Calculated properties

r²SCAN gives Y2MgAu3 (P-3m1, No. 164) (remark: metallic, and in good metals electrons carry most of the heat) a ratio of bulk modulus to shear modulus of 4.42, a v_l of 3.36 km s⁻¹, a shear-wave speed c_s of 1.40 km s⁻¹, an average sound velocity of 1.58 km s⁻¹, a Debye temperature θ_D of 170 K and a minimum lattice contribution to the thermal conductivity of 0.44 W/mK.